the reaction Ru(C2H5)Cp(CO)2* + O* → Ru(CH3CH)Cp(CO)2* + OH* on Ru(10-15) / rev-vdW-DF2 / length of the breaking C-H bond in the transition state: 1.56 Å / dTS(H-O), forming bond: 1.11 Å / modulus of the imaginary harmonic frequency of the transition structure on a rigid slab: 878 cm^-1 / q_ads(TS), net Bader charge: -1.26 e / ΔE_ZPE‡ for the forward reaction: -0.08 eV
dried amorphous SiO2 surface with strained, exposed Si and a free OH density of 1.4 nm⁻², surface O atom (bonded to 3 Si; 3.7 Å below the adsorbate-free surface's top heavy atom) beside intact adsorbed TaCl5, at a coverage of 0.69/nm² / r²SCAN on r²SCAN+rVV10 geometries (remark: one small patch, and a learned potential made the glass; the surface is metastable, as it has a lower form; at best metastable, as a reacted form is lower; a bond of the surface opens) / ground-state Bader charge of O: -1.67 e / net Bader charge of the core-ionized oxygen atom, core-hole charge included: -0.99 e
bcc Mo, relaxed using the r2SCAN functional / HSE06 / ρ₀λ product (constant mean free path approximation): 6.77 ×10⁻¹⁶ Ω m²
reduced-density amorphous InGaZnO4 (ρ = 5.53 g cm⁻³), O atom (bonded to 1 In, 1 Ga and 2 Zn; to 1 Ga and 2 Zn without the defect; 3.70 Å from the defect) at an O vacancy (charge +2; the missing O was bonded to 2 In and 2 Zn; nearest metals In at 2.0 Å, Zn at 2.5 Å, In at 2.6 Å, Zn at 3.1 Å and Zn at 3.3 Å) / LAK on r²SCAN geometries (remark: such values missed their lab check; a learned potential made the glass; includes a lasting rearrangement of the glass; the sign means little, as η is near 1) / ¹⁷O NMR quadrupolar coupling parameter C_Q: -2.82 MHz
extra H atom at the dangling bond of a C atom bound to three Si atoms near the interface in model 3 of SiO2 on the (0001) and (000-1) faces of 4H-SiC, C-face (000-1) 4H-SiC under study at interface 2 with SiO2, defect depth 0.9 Å in the 4H-SiC / HISS (remark: one site in one model; a lower structure may be missing; the same calculation in HSE06 missed its lab check) / passivation reaction energy referenced to H2 molecules, with the Fermi level at midgap of 4H-SiC (negative = exothermic): -2.13 eV
bare Ir(111) surface, surface Ir atom (bonded to 9 Ir, and to Co of the adsorbate; level with the adsorbate-free surface's top heavy atom; one of 3 alike) beside reacted CoCp(CO)2 (split into C5H5Co (on Ir) and 2 × CO (on Ir)), at a coverage of 0.98/nm² / r²SCAN+rVV10 (remark: other products may be lower) / lower end of the Ir–Ir bond-length range: 2.64 Å / longest Ir–Ir bond length: 2.82 Å / length of the Ir-Co bond to the adsorbed species: 2.44 Å
amorphous HfO2 with 6.7 OH per nm², reaction O-H* + HfCl4 → O-HfCl3* + HCl at a full inhibitor layer of ethanol (bound by EtOH + OH* → C2H5O* + H2O; 5.9 per nm²), 1.19 nm² cell, gas at 10 Pa / transition-state theory on rev-vdW-DF2//r²SCAN+rVV10 (remark: not checked against measurements; one patch of a glass that a learned potential made; with estimated vibrations) / log10 of the forward rate constant from the adsorbed state (s⁻¹) at 250 °C: -3.4
surface decomposition of SiH2* to SiH* + H* on the Si termination of NbSi2(10-12) / rev-vdW-DF2 (remark: not checked against measurements) / ΔE of reaction with adsorbates at infinite separation: -0.38 eV
Si-I, substitutional thallium impurity, charge 0, spin 1/2, about C3v symmetry, nucleus: Si with 4 Si at 2.35 to 2.36 Å, 5.82 Å from the atom with the most spin, mean of 3 alike / HSE06 (remark: probably depends on the cell's size; the isotropic part lacks core polarization) / ²⁹Si isotropic hf coupling (Axx + Ayy + Azz)/3: -2.78 MHz / anisotropic part b of the silicon-29 hyperfine interaction (where A∥ = a + 2b): -1.76 MHz
beta-Si3N4, substitutional carbon on the silicon site neighboring hydrogen in an interstitial position, in the q = -3 charge state / r²SCAN / average Bader charge of 2 N atoms 1.7 Å from the defect center: -1.95 e / Si Bader charge (one atom, 2.2 Å from the defect center): 3.02 e / average Bader charge of 2 N atoms 2.3 Å from the defect center: -2.24 e / average Bader charge of 2 Si atoms 2.9 Å from the defect center: 3.07 e / Si Bader charge (one atom, 3.0 Å from the defect center): 3.08 e / average Bader charge of 2 N atoms 3.1 Å from the defect center: -2.30 e
single K atom on freestanding 1H-phase MoSe2 monolayer with both Se atoms removed from each of two neighbouring columns, as adsorbed / r²SCAN+rVV10 (remark: this method missed its lab check) / vertical distance from the sheet midplane: 3.59 Å
m-HfO2(001) on a-SiO2, O atom (bonded to 3 Hf at 2.04 to 2.14 Å; 6.0 Å into the monoclinic HfO2 from the interface) in a stack / HSE06 (remark: one small model of the interface) / IAO-derived net atomic charge q(O) in the ground state: -0.76 e